{"compound": "Zr2Mo", "space_group": "No. 12", "method": "r2SCAN", "mean distance d_avg of the 14 nearest atoms from the Zr site [angstrom]": 3.197}